{"compound": "In4Ga2Se5S", "space_group": "P3m1", "system": "at 2 GPa", "method": "vdW-DF", "computed E_g (direct) [eV]": 0.596}